DFT results

Au2InSb [P4/mmm, no. 123] | DFT (PBEsol) | mean atomic volume: 22.4 A^3/atom
ordered GaP0.5As0.5 [Cm, no. 8], under biaxial strain of +3% in the (010) plane, other dimensions fixed | evGW0@r2SCAN | calculated E_gap: 1.62 eV [experimental value: unstrained GaP0.5As0.5 (alloy, F-43m): band gap 2.05 eV]
MnIrCoPb [F-43m, no. 216] | r2SCAN meta-GGA | Debye temperature ΘD from the average sound velocity: 260.4 K
SrReF6 [R-3m] | r2SCAN meta-GGA | formation energy: -3.07 eV/atom
SnGeO3 [P21/c, no. 14] | rev-vdW-DF2 | hole effective mass (harmonic mean over directions): 1.456 m_0
Li2RuBr6 [R-3, no. 148] | r2SCAN+rVV10 | crystallographic density Dx: 4.507 g cm⁻³ | mean distance to the closest neighbouring atom: 2.531 Å | length of lattice vector a: 6.495 Å | lattice parameter c: 17.98 Å | mean distance d_avg of the 6 nearest atoms from the Li site: 2.667 Å
Y2ScIrIn3Sn2 [Amm2, no. 38] | MS-PBEl | DOS within ~0.2 eV of EF: 0.292 states/eV per atom
Hf4Mn2Fe3Co3 [C2/m] | MACE-MPA-0 (machine-learned potential) | lowest optical phonon frequency at Γ (imaginary shown as negative): 68.96 cm^-1